[r²SCAN+DMFT at 600 K with no U on the anions and a fixed double counting] trigonal LiCu2Mn6Te9 (space group P3m1): DMFT luminous transmittance of a 10 nm thick metallic film = 42 %, paramagnetic gap from the DMFT optics calculation = 0.0 eV, ratio of DMFT to DFT optical spectral weight up to 0.5 eV = 92 %, α_DMFT(λ = 5000 nm) = 17.8 per μm, 5000 nm optical reflectivity within DMFT = 76 %, DMFT solar absorptance of a flat surface = 56 %
[r²SCAN+DMFT at 600 K with no U on the anions and a fixed double counting] Fe5AlS8 (space group R-3m): DMFT luminous transmittance of a 10 nm thick metallic film = 43 %, paramagnetic gap from the DMFT optics calculation = 0.0 eV, ratio of DMFT to DFT optical spectral weight up to 0.5 eV = 71 %, α_DMFT(λ = 5000 nm) = 22.6 per μm, 5000 nm optical reflectivity within DMFT = 81 %, DMFT solar absorptance of a flat surface = 55 %
[r²SCAN+DMFT at 600 K with no U on the anions and a fixed double counting] rhombohedral Fe2Al2SiTe2 (space group R-3m): DMFT luminous transmittance of a 10 nm thick metallic film = 56 %, paramagnetic gap from the DMFT optics calculation = 0.0 eV, ratio of DMFT to DFT optical spectral weight up to 0.5 eV = 66 %, α_DMFT(λ = 5000 nm) = 20.6 per μm, 5000 nm optical reflectivity within DMFT = 75 %, DMFT solar absorptance of a flat surface = 66 %
[r²SCAN+DMFT at 600 K with a fixed double counting] inverse Heusler Fe2CoSi: DMFT luminous transmittance of a 10 nm thick metallic film = 22 %, paramagnetic gap from the DMFT optics calculation = 0.0 eV, ratio of DMFT to DFT optical spectral weight up to 0.5 eV = 70 %, α_DMFT(λ = 5000 nm) = 22.7 per μm, 5000 nm optical reflectivity within DMFT = 80 %, DMFT solar absorptance of a flat surface = 40 %
[r²SCAN+DMFT at 600 K with a fixed double counting] tetragonal Fe4CoGa (space group P4/mmm): DMFT luminous transmittance of a 10 nm thick metallic film = 22 %, paramagnetic gap from the DMFT optics calculation = 0.0 eV, ratio of DMFT to DFT optical spectral weight up to 0.5 eV = 79 %, α_DMFT(λ = 5000 nm) = 27.9 per μm, 5000 nm optical reflectivity within DMFT = 84 %, DMFT solar absorptance of a flat surface = 35 %
[r²SCAN+DMFT at 600 K with no U on the anions and a fixed double counting] monoclinic Li2Ba3Fe4As6 (space group C2/m) (remark: as a metal, which may be false): DMFT luminous transmittance of a 10 nm thick metallic film = 45 %, paramagnetic gap from the DMFT optics calculation = 0.0 eV, ratio of DMFT to DFT optical spectral weight up to 0.5 eV = 65 %, α_DMFT(λ = 5000 nm) = 13.4 per μm, 5000 nm optical reflectivity within DMFT = 69 %, DMFT solar absorptance of a flat surface = 60 %
[r²SCAN+DMFT at 600 K with a fixed double counting] Co4GeB (space group Pnma): DMFT luminous transmittance of a 10 nm thick metallic film = 29 %, paramagnetic gap from the DMFT optics calculation = 0.0 eV, ratio of DMFT to DFT optical spectral weight up to 0.5 eV = 89 %, α_DMFT(λ = 5000 nm) = 31.3 per μm, 5000 nm optical reflectivity within DMFT = 86 %, DMFT solar absorptance of a flat surface = 43 %
[r²SCAN+DMFT at 600 K with a fixed double counting] orthorhombic Co6Al5Ge (space group Cmmm): DMFT luminous transmittance of a 10 nm thick metallic film = 38 %, paramagnetic gap from the DMFT optics calculation = 0.0 eV, ratio of DMFT to DFT optical spectral weight up to 0.5 eV = 87 %, α_DMFT(λ = 5000 nm) = 35.1 per μm, 5000 nm optical reflectivity within DMFT = 91 %, DMFT solar absorptance of a flat surface = 49 %